At the HSE level, Sb at the Pb position (Sb$_{Pb}$) (site 1 of 2) in Sn$_{2}$CdPb$_{3}$S$_{6}$ (P$\bar{1}$, no. 2) (site fraction 1/9) shows a theoretical widest gap near the Fermi level of 0.764 eV and a theoretical gap between filled and empty levels of 0.000 eV. At the MACE-MPA-0 (machine-learned potential) level, NiSbTe (P2$_{1}$3, no. 198) shows a longitudinal speed of sound in a polycrystal of 4.047 km/s, a transverse speed of sound in a polycrystal of 2.294 km/s and an elastic Debye temperature of 273.8 K. According to MACE-MPA-0 (machine-learned potential), O at the N position (O$_{N}$) (site 1 of 6) in Sn$_{2}$GeSi$_{3}$N$_{8}$ (Cm, no. 8) (site fraction 1/16) has a substitution energy of -2.62 eV. At the r²SCAN+D3(BJ) level, an ultrathin sheet of BiSb$_{3}$SeTe$_{5}$ (Cm, no. 8) (thickness 1 layer) (remark: doubtful) shows an ionization potential of 5.13 eV. At the GGA-PBEsol level, a (1 1 0)-oriented Al$_{2}$MnV surface (F$\bar{4}$3m, no. 216) (t$_{film}$ = 12.4 Å) shows a largest spin moment on one atom of 1.843 μB. According to PET-OMAD-S+D3(BJ) (machine-learned potential), the neutral Te vacancy (V$_{Te}$) in a sheet of ordered MoSe$_{1.5}$Te$_{0.5}$ (36-site supercell, all Δμ = 0 relative to the elemental phases) has a formation energy of 2.01 eV. At the r²SCAN0 level, a neutral I antisite on the Br site (I$_{Br}$) in Sr$_{2}$H$_{2}$BrI (P4mm, no. 99) (24-site supercell) shows a theoretical widest gap near the Fermi level of 5.376 eV and a theoretical gap between filled and empty levels of 5.376 eV. According to GGA-PBEsol, the neutral H vacancy (V$_{H}$) (site 2 of 2) in HfSeH$_{2}$ (R3m, no. 160) (32-site supercell, all Δμ = 0 relative to the elemental phases) (remark: doubtful) has a formation energy of 0.45 eV.